Calculated properties

[GGA-PBE] beta-Li3PO4 (Pmn21), under biaxial strain of +0.75% in the (100) plane: total energy per atom referenced to zero strain = 0.276 meV per atom, mean in-plane stress σ∥ (positive = tensile) = 0.991 GPa
[GFN1-xTB (tight binding)] monoclinic GeSi5 (C2/m), uniaxial [010] strain of -1%: total energy per atom referenced to zero strain = 0.821 meV per atom, uniaxial stress (+ tensile, − compressive) = -1.200 GPa
[PET-OMAD-S (machine-learned potential)] trigonal ordered W0.5Mo0.5Al5 (P312), uniaxial [11-20] strain of -1%: total energy per atom referenced to zero strain = 1.017 meV per atom, uniaxial stress (+ tensile, − compressive) = -2.186 GPa
[GGA-PBE] cubic ordered Mg0.75Zn0.25O (Pm-3m), under biaxial strain of +2% in the (001) plane: total energy per atom referenced to zero strain = 5.959 meV per atom, mean in-plane stress σ∥ (positive = tensile) = 4.897 GPa